Computed values

[linear response in PBEsol] LaRhP (space group P-6m2): λ = 1.29; vs experiment: LaRhP (I41md): electron–phonon coupling constant 0.52
[HSE06] BaIn₂As₂ (space group P6₃/mmc): volumetric mass density = 5.67 g/cm^3
[HSE06+D3] CsPbIBr2 (space group Imma): computed smallest direct gap = 2.44 eV, volumetric mass density = 4.99 g/cm^3, E_hull (compound itself excluded from the hull) = 33 meV atom⁻¹
[rev-vdW-DF2] Ge₇Sb₂Se₁₀ (space group R-3m): net spin moment = 0.00 μB per atom
[the Bethe-Salpeter equation (on r2SCAN's bands)] Na2TiO3 (space group C2/c), gap: G0W0: Eb^BSE (lowest singlet exciton) = 2.031 eV, energy of the first bright exciton relative to the lowest singlet exciton = 182 meV, energy difference ΔE between the first non-dark singlet state and the lowest singlet state = 0.000 meV, first bright exciton's total oscillator strength = 0.52 per nm³, polarization-maximized oscillator strength of the lowest bright excitonic transition = 1.6 per nm³, exciton singlet–triplet splitting = 173.4 meV
[HSE06] Ba₃CuZnSb₃ (space group Amm2): computed energy gap = 0.00 eV
[r2SCAN+rVV10] BaPd2Bi2 (space group P21/m): net spin moment = 0.00 μB per atom
[PBEsol] LaBeB₃O₇ (space group Pc): volumetric mass density = 4.81 g/cm^3
[r2SCAN] K₇Nb₆SbO₂₁ (space group R-3m): net spin moment = 0.00 μB per atom
[r2SCAN, averaged at 300 K] MgZnTe₂ (space group F-43m): mean hole effective mass mh* = 0.72 m_0
[r2SCAN] SrZnO₂ (space group P3₁21): net spin moment = 0.00 μB per atom
[evGW0] ScGe₂Cl₆F (space group P-6m2): computed energy gap = 3.36 eV
[r2SCAN+rVV10, from the optical spectrum] Mg2PdIn2 (space group I4/mmm): Drude plasma frequency = 8.07 eV
[HSE06] K₃GeClF₆ (space group P4/mbm): computed energy gap = 6.75 eV
[r2SCAN+rVV10] Sr₂NBr (space group R-3m): volumetric mass density = 4.63 g/cm^3, E_hull (compound itself excluded from the hull) = -117 meV atom⁻¹, atomization energy per atom = 4.11 eV per atom
[PBEsol] SrPtP (space group P-6m2): 300 K nanowire resistivity for a square cross section 8 nm on a side = 27.5 μΩ·cm
[r2SCAN] D023 Cu₃Zn: width of the photon-energy range with indefinite permittivity = 0.00 eV, C*ab = 23, L* = 91, a* = 2, colour coordinate b* = 23, smallest principal value of ħω_p = 7.34 eV
[HSE06] GaPN2 (space group Cc): E_form = -0.33 eV per atom
[PBEsol] KTaB₂O₆ (space group Pmc2₁): E_form = -2.61 eV per atom
[r2SCAN] LiSi (space group P4/mmm): net spin moment = 0.00 μB per atom
[r2SCAN, for the best-conducting or the mean polarisation] Sc₂SeI₂ (space group P-3m1), wavelength: 633, thickness: 10: lowest plasmon excitation energy (polarization-averaged or polarized along the best-conducting direction) = 17.88 eV
[r2SCAN] TlLa₅Te₈ (space group I-4): volumetric mass density = 6.80 g/cm^3, E_hull (compound itself excluded from the hull) = 7 meV atom⁻¹, atomization energy per atom = 4.58 eV per atom
[r2SCAN's bands fitted to HSE06's (with spin-orbit coupling)] TlScS2 (space group R-3m), temperature: 600, bands: hse06, carriers: electrons, doping: 19: band-gap energy of the bands employed, from HSE06 with spin-orbit coupling (SOC) = 1.16 eV
[r2SCAN] CaAl2P2 (space group P63/mmc): volumetric mass density = 2.43 g/cm^3, E_hull (compound itself excluded from the hull) = 25 meV atom⁻¹, atomization energy per atom = 4.10 eV per atom
[HSE06] BiCuW2O8 (space group P-1): net spin moment = 0.00 μB per atom
[optB88-vdW] CsSnP (space group P3m1): net spin moment = 0.00 μB per atom
[r2SCAN+rVV10, for the best-conducting or the mean polarisation] Na4RhH4 (space group I4/m): lowest plasmon excitation energy (polarization-averaged or polarized along the best-conducting direction) = 3.14 eV
[r2SCAN] Sr₃LuAlO₆ (space group R-3c): E_form = -3.28 eV per atom
[r2SCAN+rVV10] LaYBr6 (space group R3): V/N = 36.7 A^3/atom
[r2SCAN+rVV10] SnP2S6 (space group Fdd2): low-frequency dielectric constant = 7.7
[r2SCAN+rVV10] ilmenite CdSnO3 (space group R-3): E_form = -1.71 eV per atom
[r2SCAN+rVV10] Sr₂BeN₂ (space group I4/mmm): volumetric mass density = 4.13 g/cm^3, E_hull (compound itself excluded from the hull) = -36 meV atom⁻¹, atomization energy per atom = 4.51 eV per atom